Formula, Symmetry, Method, Result
Sr2CaGa4, Immm, r2SCAN, 4s-projected electron count per Ga site in the occupied bands 1.2; EF-referenced center of mass of the occupied Ga 4s partial DOS -6.16 eV; 4p-projected electron count per Ga site in the occupied bands 2.7; EF-referenced center of mass of the occupied Ga 4p partial DOS -1.85 eV
Y5Al2Bi, I4/mcm, r2SCAN, average atomic basin volume of yttrium from Bader analysis 20.6 Å³; average atomic basin volume of aluminum from Bader analysis 36.3 Å³; average atomic basin volume of bismuth from Bader analysis 44.9 Å³
Sc5GaAl2, I4/mcm, r2SCAN, width of the hyperbolic region 0.00 eV; average interband dielectric loss factor ε″ over the 800–2500 nm band 41
Mg2MnGa3, Cmcm, r2SCAN, Mn quadrupolar coupling constant CQ (absolute value) 15.7 MHz; highest-frequency Mn NQR line 4.32 MHz
U3Pt4, R-3, r2SCAN, average Bader charge of U 1.63 e; average Bader charge of Pt -1.22 e
Tl3CrSb2Se6, C2/m, r2SCAN+rVV10, saturation magnetisation μ_0M_s 0.11 T
Mg14ZnGa, P-6m2, r2SCAN, L* value 96; a* value 0.00; b* coordinate in CIELAB colour space 0.00; C*ab 0.00
CeCo4B, P6/mmm, r2SCAN, 5d-projected electron count per Ce site in the occupied bands 2.7; EF-referenced center of mass of the occupied Ce 5d partial DOS -3.02 eV; 4f-projected electron count per Ce site in the occupied bands 1.1; EF-referenced center of mass of the occupied Ce 4f partial DOS -0.93 eV; 3d-projected electron count per Co site in the occupied bands 7.8; EF-referenced center of mass of the occupied Co 3d partial DOS -2.38 eV